Calculated properties

We ran PBE0-D3(BJ) on gaseous AlFI2 and found that its magnitude of the electric dipole moment, μ is 1.01 D, its highest occupied molecular orbital energy is -8.03 eV, its computed HOMO-LUMO gap is 6.23 eV, its zero-point vibrational energy is 11.9 kJ mol⁻¹ and its S$_{m}$° (T = 298 K) is 349 J/(mol K).
We ran a mean-field microkinetic model on rev-vdW-DF2 (worse than guessing on published processes) on thermally driven Mo ALD on Mo(110) with a dose of Mo(N(CH$_{3}$)$_{2}$)4 followed by a dose of SiH$_{4}$ (doses: 10 Pa for 2 s then 100 Pa for 10 s, with 5 s purges) (remark: this model missed its lab check; the model has no sink for the precursor's carbon, so any that stays limits growth; saturation is unsure, as dense layers rebuild the surface; no growth of Mo, with solid Si favoured; that may be false, as this functional puts deposition too far uphill; not yet steady) and found that its net Mo growth per cycle at 100 °C is 0.00 atoms/nm².
We ran transition-state theory on ωB97M-V//r²SCAN+rVV10 on (cyclopentadienyl)tris(dimethylamido)hafnium adsorbed on a full inhibitor layer of pivalic acid (bound by tBuCOOH + OH* → C5H9O2* + H2O; 2.8 per nm²), less one molecule per cell, on amorphous SiO$_{2}$ film surface with an areal OH density of 4.1/nm² (at a gas pressure of 10 Pa, in a 1.45 nm² simulation cell) (remark: not checked against measurements; one patch of a glass that a learned potential made; the slab has a lower form; with estimated vibrations) and found that its log10(θ) at adsorption-desorption equilibrium for the intact molecule, 250 °C, reactions ignored is -5.1.
When InAs (F-43m) with Se replacing 3.7% of the As atoms (6.6×10²⁰ cm⁻³) (periodic impurity array (q = 0), undoped r2SCAN+rVV10 latt. params., w/o SOC) is calculated with r²SCAN (remark: the same calculation in HSE06 missed its lab check), the Moss–Burstein shift from rigid-band filling of the pure host to the same electron concentration is 1.449 eV, the optical effective mass for the same electron doping modeled by a rigid Fermi-level shift in the undoped host is 0.239 m0 and the unscreened plasma energy E$_{p}$ for an equal density of conduction electrons in the frozen band structure of the undoped crystal is 1.95 eV.
We ran r²SCAN+rVV10 on an antiparallel bilayer of HfS2 on ZrS2 with its upper layer shifted 5/6 of the cell's long diagonal from AbC CbA stacking (sites lettered from the bottom, anions in capitals, strained to a common lattice, AbC AcB is at 1/3) (remark: not checked against measurements) and found that its total energy relative to the AbC AcB stacking is 38.15 meV per unit cell, its vdW gap d$_{vdW}$ (atomic plane to atomic plane) is 3.356 Å and its electrostatic potential step Δφ across the slab (vacuum above minus below) is 17.0 mV.
When HfCp2Me2 adsorbed on bare RuO2(110) (intact molecule, surface coverage 0.85 nm^-2) is calculated with vdW-DF2 (remark: the same calculation in r2SCAN+rVV10 missed its lab check; at best metastable, as a reacted form is lower in r2SCAN+rVV10), the binding energy to the surface (negative if bound) is -1.60 eV.
We ran r²SCAN-D4/SMD//B3LYP-D4 on Si–Si bond cleavage by water in the Si cluster model SiH$_{2}$(OH)-SiH$_{2}$F in the aqueous phase (associative route in pure H₂O, 3 explicit waters in addition to the reactants) (remark: this method missed its lab check) and found that its ΔG‡ at 25 °C (maximum rise in G from the reactants or any prior minimum) is 98.3 kJ mol⁻¹ and its decadic logarithm of the Eyring–Polanyi rate per bond in s⁻¹ at 25 °C in neat water is -4.4.
When an O atom (bonded to 3 In and 1 Ga; 3.52 Å from the defect) at interstitial H (charge -1; as a hydroxyl; nearest metals Zn at 2.3 Å, Ga at 2.4 Å, In at 2.6 Å, In at 2.6 Å and In at 2.9 Å) in amorphous InGaZnO_x (In/Ga/Zn molar ratio 10/1/1) is calculated with r²SCAN (remark: not checked against measurements; a learned potential made the glass; it may ionize in a larger cell; metals trap two of the electrons, and in HSE06 such forms are almost never as stable as charge +1; includes a lasting rearrangement of the glass; without the cell's charged background, about 0.2 eV higher per unit of positive charge; with the core hole its sign may differ), the ΔE$_{B}$(O 1s, initial state) with respect to the pristine-film O average is 0.31 eV and the O 1s binding energy shift in the initial-state approximation, relative to the same atom without the defect is 0.59 eV.
When the Ti(NH)I$_{2}$ adsorbate on the N/Ti-terminated TiN(100) facet is calculated with r²SCAN+rVV10//rev-vdW-DF2 (remark: the same calculation in rev-vdW-DF2 missed its lab check), the formation energy referenced to solid Ti and gas-phase HI, NH$_{3}$ and H$_{2}$ is -5.65 eV.
When the gas-phase reaction GeMe(OMe)3 → GeMe(OMe)2 + OMe is calculated with r²SCAN-D4//PBE0-D3(BJ) (remark: not checked against measurements), the reaction enthalpy for bond cleavage at 298 K is 354.0 kJ mol⁻¹.
When the band of the Mo-Cl stretch of Cl bonded to Mo (mixed with the skeletal bend at Hf bonded to seven O; 2 modes per cell) at the reacting site after the step O-H* + MoO2Cl2 → O-MoO2Cl* + HCl on hydroxylated (-111) face of monoclinic-phase HfO$_{2}$ with singly coordinated OH at 2.3 nm⁻² and bridging OH at 2.3 nm⁻² (cell area 1.3 nm²) is calculated with r²SCAN+rVV10 (remark: the product may have lower forms; less sure, as it couples to atoms that were held), the proportion of the band due to the named motion is 39 %.
When an adsorbed layer of (CH$_{3}$)$_{3}$CN on Si-terminated Mo$_{3}$Si(110) (surface cell area 1.35 nm²) is calculated with optB88-vdW//rev-vdW-DF2 (remark: not checked against measurements), the average formation energy per adsorbate at a coverage of 0.7 nm⁻², relative to gas-phase CH$_{4}$, NH$_{3}$ and H$_{2}$ is 1.71 eV, the average formation energy per adsorbate at a coverage of 1.5 nm⁻², relative to gas-phase CH$_{4}$, NH$_{3}$ and H$_{2}$ is 1.68 eV, the average formation energy per adsorbate at a coverage of 2.2 nm⁻², relative to gas-phase CH$_{4}$, NH$_{3}$ and H$_{2}$ is 1.68 eV, the average formation energy per adsorbate at a coverage of 3.0 nm⁻², relative to gas-phase CH$_{4}$, NH$_{3}$ and H$_{2}$ is 1.82 eV and the average formation energy per adsorbate at a coverage of 3.7 nm⁻², relative to gas-phase CH$_{4}$, NH$_{3}$ and H$_{2}$ is 2.27 eV.
We ran PBEsol ΔSCF on r²SCAN+rVV10 geometries on a surface Ga atom (bonded to 3 O, and to O of the adsorbate; 2.0 Å below the adsorbate-free surface's top heavy atom) beside reacted MoO2Cl2 (split into ClMoO2 (on Ga and O) and Cl (on Zn)) on clean surface of InGaZnO$_{4}$ in the amorphous phase (0.86 nm⁻² coverage) (remark: its lab check passed, but had no case like this; one small patch, and a learned potential made the glass; other products may be lower) and found that its Ga 2p3/2 binding energy shift relative to the substrate peak is 0.63 eV.
When monoclinic (P21/c) Hf$_{0.5}$Zr$_{0.5}$O$_{2}$ with Ga on 6.25% of cation sites and F on 3.12% of anion sites (cell and ions relaxed to zero stress, single Hf$_{15}$Zr$_{15}$Ga$_{2}$O$_{62}$F$_{2}$ SQS cell) is calculated with r²SCAN+rVV10 (remark: not checked against measurements), the mean optical dielectric constant is 4.63.
When the reaction SiCl* → Cl* + Si* on Ir(111) is calculated with optB88-vdW//rev-vdW-DF2 (remark: not checked against measurements), the ΔE of reaction with adsorbates at infinite separation is 0.57 eV.
When the CH$_{3}$NHCH$_{2}$ adsorbate on the Al/Co-terminated CoAl(110) facet is calculated with rev-vdW-DF2, the adsorbate N–H bond length is 1.03 Å.